| crystal | symmetry | case | method | remark | classical energy barrier to three-dimensional migration (no ZPE) [eV] | migration energy E<sub>m</sub> for three-dimensional diffusion including r2SCAN ZPE [eV] |
|---|---|---|---|---|---|---|
| AlCTa<sub>2</sub> | P6<sub>3</sub>/mmc, hexagonal | diffusion of interstitial B, host C pushed off its site and replaced by B in the relaxed initial state | r2SCAN+rVV10 on rescaled r2SCAN geometries | not checked against measurements; the lowest interstitial has a host atom off its site, which may take a high barrier to reach; in the undisturbed crystal it would dissolve less, bind to vacancies more strongly and perhaps move faster; reaching this path from the most stable site may cost more | 4.52 | 4.49 |